We ran HSE06 on Ga$_{2}$AlNAs$_{2}$(010) [Cm] (slab thickness = 3.7 Å) and found that its calculated band gap is 2.9 eV.